Si–H bond of the SiGe model cluster SiH(GeH3)2–H oxidized by aqueous H2O2 in the presence of HF, 3 additional explicit water molecules, 1 M preassociated etchant, stepwise oxidation
functional: B3LYP-D4/C-PCM
remark: this method missed its lab check
free energy rise between the two structures that determine the ωB97M-V barrier (25 °C): 133.1 kJ mol⁻¹

the aqueous cleavage of the Si-N bond of Si(NH2)(OH)2-NH2 (a cluster model of silicon nitride) by two HF, 3 further explicit waters, etchant at 1 mol/L, its parts already together, associative path
functional: B3LYP-D4/C-PCM
remark: this method missed its lab check; ωB97M-V's Si-N barriers are far below those from measured etch rates
free energy rise between the two structures that determine the ωB97M-V barrier (25 °C): 37.6 kJ mol⁻¹

SiH2(GeH3)–GeH3 + H2O (aqueous Si–Ge cleavage, SiGe cluster model), 2 additional explicit water molecules, pure water, direct pathway without an adduct
functional: B3LYP-D4/C-PCM
remark: this method missed its lab check; rough, as its top isn't a saddle; ωB97M-V's barriers for Ge and SiGe are far above those from measured etch rates
free energy rise between the two structures that determine the ωB97M-V barrier (25 °C): 137.3 kJ mol⁻¹

aqueous oxidation of the Si-Si bond of Si(OSiH3)(SiH3)2-SiH3 (a cluster model of silicon under its native oxide) by HO2⁻, multistep oxidation in 1 M etchant with 3 extra explicit solvent waters
functional: B3LYP-D4/C-PCM
remark: this method missed its lab check
free energy rise between the two structures that determine the ωB97M-V barrier (25 °C): 9.1 kJ mol⁻¹